{"compound": "Sr3Au4Al4", "space_group": "Immm", "method": "r2SCAN", "interband ε2 (0.5 eV)": 51, "interband ε2 (0.75 eV)": 49, "interband ε2 (1 eV)": 29, "interband ε2 (1.25 eV)": 22, "interband ε2 (1.5 eV)": 20, "interband ε2 (2 eV)": 12}
{"compound": "MgAg2Ga3", "space_group": "Cmmm", "method": "r2SCAN", "interband ε2 (3 eV)": 8.6, "interband ε2 (5 eV)": 2.8}
{"compound": "VMoSe2S2", "space_group": "P-6m2", "method": "r2SCAN+rVV10", "interband ε2 (3 eV)": 11, "interband ε2 (5 eV)": 13}
{"compound": "Sr2Pd4InGe3", "space_group": "P-4m2", "method": "r2SCAN", "interband ε2 (3 eV)": 4.6, "interband ε2 (5 eV)": 6.1}
{"compound": "BaAg2Zn", "space_group": "R3m", "method": "r2SCAN", "interband ε2 (3 eV)": 4.3, "interband ε2 (5 eV)": 4.2}
{"compound": "Sr2Rh4SnGe3", "space_group": "P-4m2", "method": "r2SCAN", "interband ε2 (3 eV)": 8.8, "interband ε2 (5 eV)": 5.8}
{"compound": "W2MnB2", "space_group": "P4/mbm", "method": "r2SCAN", "interband ε2 (3 eV)": 16, "interband ε2 (5 eV)": 13}
{"compound": "V4WMo4", "space_group": "I4/mmm", "method": "r2SCAN", "interband ε2 (3 eV)": 22, "interband ε2 (5 eV)": 16}
{"compound": "Ba3Mg2Ag4", "space_group": "C2/m", "method": "r2SCAN", "interband ε2 (0.5 eV)": 68, "interband ε2 (0.75 eV)": 43, "interband ε2 (1 eV)": 34, "interband ε2 (1.25 eV)": 26, "interband ε2 (1.5 eV)": 17, "interband ε2 (2 eV)": 9.9}
{"compound": "V6FeRu", "space_group": "Cmmm", "method": "r2SCAN", "interband ε2 (3 eV)": 27, "interband ε2 (5 eV)": 11}
{"compound": "Hf4GaC2Bi", "space_group": "P-6m2", "method": "r2SCAN", "interband ε2 (0.5 eV)": 58, "interband ε2 (0.75 eV)": 48, "interband ε2 (1 eV)": 33, "interband ε2 (1.25 eV)": 28, "interband ε2 (1.5 eV)": 21, "interband ε2 (2 eV)": 16}
{"compound": "V2CoAl", "space_group": "I4/mmm", "method": "r2SCAN", "interband ε2 (0.5 eV)": 57, "interband ε2 (0.75 eV)": 49, "interband ε2 (1 eV)": 35, "interband ε2 (1.25 eV)": 28, "interband ε2 (1.5 eV)": 28, "interband ε2 (2 eV)": 31}
{"compound": "CeAuSb", "space_group": "P63/mmc", "method": "r2SCAN+rVV10", "interband ε2 (0.5 eV)": 8.4, "interband ε2 (0.75 eV)": 12, "interband ε2 (1 eV)": 16, "interband ε2 (1.25 eV)": 19, "interband ε2 (1.5 eV)": 23, "interband ε2 (2 eV)": 21}
{"compound": "MnU2N3", "space_group": "Immm", "method": "r2SCAN", "interband ε2 (0.5 eV)": 25, "interband ε2 (0.75 eV)": 25, "interband ε2 (1 eV)": 22, "interband ε2 (1.25 eV)": 17, "interband ε2 (1.5 eV)": 15, "interband ε2 (2 eV)": 9.7}
{"compound": "BaPt2Ga2", "space_group": "P4/nmm", "method": "r2SCAN", "interband ε2 (0.5 eV)": 72, "interband ε2 (0.75 eV)": 55, "interband ε2 (1 eV)": 33, "interband ε2 (1.25 eV)": 25, "interband ε2 (1.5 eV)": 20, "interband ε2 (2 eV)": 14}
{"compound": "Y5PS4", "space_group": "I4/m", "method": "r2SCAN", "interband ε2 (0.5 eV)": 12, "interband ε2 (0.75 eV)": 4.1, "interband ε2 (1 eV)": 2.4, "interband ε2 (1.25 eV)": 1.6, "interband ε2 (1.5 eV)": 1.3, "interband ε2 (2 eV)": 0.98}